Simulation summary

PBEsol gives the rhombohedral InGaAsSb (11-20) surface in R3m (6.5 Å thick film) a mean distance to the nearest neighbour of 2.573 Å, a distance between the film's outermost nuclei of 5.176 Å and a shortest distance between two atoms of 2.472 Å.
PBEsol predicts that a free-standing 2D crystal of Bi<sub>3</sub>SbTa<sub>4</sub>Se<sub>16</sub> has a mean distance to the nearest neighbour of 2.622 Å, a height between the outermost atoms of 3.459 Å, a lattice constant a of 13.46 Å, a lattice constant b of 14.22 Å, a mean distance from Sb to its 6 nearest neighbours of 2.847 Å and a mean distance from Bi to its 6 nearest neighbours of 2.919 Å.
LDA gives the (010) surface of AlGaAs2 in Cm (11.9 Å film) a mean distance to the nearest neighbour of 2.418 Å, a distance between the film's outermost nuclei of 10.36 Å and a shortest distance between two atoms of 2.388 Å.
PBE+D3(BJ) predicts that a free-standing 2D crystal of trigonal NbSSe in P-3m1 (thickness of 4 layers) has a mean distance to the nearest neighbour of 2.506 Å, a height between the outermost atoms of 21.48 Å and a mean spacing of the layers of 6.054 Å.